DFT results

1. the aqueous equilibrium [TaOCl(OH)3(H2O)]⁻ ⇌ [TaOCl(OH)4]²⁻ + H⁺: ωB97M-V/SMD//B3LYP-D4 with 12 explicit outer waters (remark: this method missed its lab check; the method's mean absolute error on like measurements is 1.6 log units) −log K_a at 25 °C 5.6, ΔG°_rxn(25 °C) 32.0 kJ/mol
2. α-cristobalite SiO2 (101) with silanol number α_OH = 4.9 nm⁻² (single silanols), N atom (in C4H12N2Sn; bonded to 2 C and Sn) of the adsorbed product of the step O-Sn(NMe2)3* + H → O-Sn(NMe2)2* + HNMe2 (earlier: Sn(NMe2)4 binds at O-H and loses NMe2 as HNMe2), coverage 0.61 per nm²: r2SCAN ΔSCF on r2SCAN+rVV10 geometries (remark: its lab check passed, but had no case like this; the product may have lower forms; about the mean of a spin-split line) binding energy E_b of the nitrogen 1s level with respect to the vacuum level of the surface without adsorbates (calibrated to one measured line) 403.54 eV
3. pristine Rh(111), F atom (in F5Mo; bonded to Mo) of the adsorbed product of the step MoF6 → MoF5* + F*, coverage 1.01 per nm²: PBEsol ΔSCF on r2SCAN+rVV10 geometries (remark: not checked against measurements; the product may have lower forms) F 1s binding energy plus the adsorbate-free surface's work function minus the 1s binding energy of F bonded to Mo in gaseous MoF6 -3.84 eV
4. the intermediate in the aqueous cleavage of the Ge-O bond of GeH2(GeH3)-OH (a cluster model of germanium) by HF2⁻, 3 further explicit waters, etchant at 1 mol/L, associative path; at this point: adduct: ωB97M-V/SMD//B3LYP-D4 bond order (Wiberg) of the Ge–O linkage to the departing fragment 0.21, IAO atomic charge at the Ge centre 0.73 e, leaving O atom charge (IAO) -0.77 e, WBI of the newly formed Ge–F bond 0.47
5. cubic BAs, Sb_B, charge +1, 1 unpaired electron, no free-carrier scattering, 1e20 defects/cm³: HSE06 (partly with r2SCAN force constants) + T-matrix and Boltzmann transport (remark: the same calculation in r2SCAN missed its lab check on dopants that give free carriers; leaves out scattering by the defect's spin or reorientation; from a small supercell, whose images affect the defect strongly) suppression of the phonon thermal conductivity at room temperature 93 %, additional thermal resistivity at room temperature 8.0 m K/kW
6. Ge–O bond cleavage in Ge(OH)2F-OSiH3 (a cluster model of SiGe oxide) by aqueous OH⁻, 3 further explicit waters, etchant at 1 mol/L, associative path: ωB97M-V/SMD//B3LYP-D4 (remark: this method missed its lab check) electronic complexation energy (reactant complex minus separated reactants) -103.8 kJ/mol, electronic energy change from the isolated reactants to the first TS (germanium–oxygen bond formation and 2 hydrogen transfers) -67.3 kJ/mol, electronic energy of the adduct intermediate relative to the separated reactants -150.6 kJ/mol, E_el(TS2, Ge–O cleavage) − E_el(separated reactants) -91.1 kJ/mol, relative electronic energy of the product complex (separated reactants set to zero) -134.1 kJ/mol
7. reaction Ru(acac)2(CO)2* → Ru(acac)(CO)2* + acac* on Ru(0001) precovered with 7.5 H per nm², 1.59 nm² cell, acac: acetylacetonate: harmonic transition-state theory on RPBE//rev-vdW-DF2 (remark: the saddle is mainly another motion than the bond's breaking; may be too fast, as any rise to the separated fragments isn't counted; the reactant is unbound in this method, so this means little) lg(k_fwd/s⁻¹) at 200 °C 5.3, lg(k_fwd/s⁻¹) at 300 °C 6.8, lg(k_fwd/s⁻¹) at 400 °C 7.8
8. the gas-phase dissociation Ru(OAc) → Ru + OAc: PBE0-D3(BJ)//ωB97X-D3(BJ) (remark: not checked against measurements; an atom's spin-orbit lowering may be too small) 0 K bond dissociation energy 3.42 eV